regular C-C bond with added H and OH near the interface of SiO2 on the polar faces of 4H-SiC (model 4), at a depth of 1.1 Å in 4H-SiC, measured from interface 1 between its Si face (0001) and SiO2 by HISS (remark: one site in one model; shallow levels aren't counted; a lower structure may be missing; the passivant doesn't stay bonded at the defect; the defect moves or rebonds away from this site; a nearby site is lower; a lower state of another sort isn't counted; its depth differs with its charge) -> equilibrium charge state for E_F = E_VBM of 4H-SiC 2 e, stable charge state at the CBM of 4H-SiC -2 e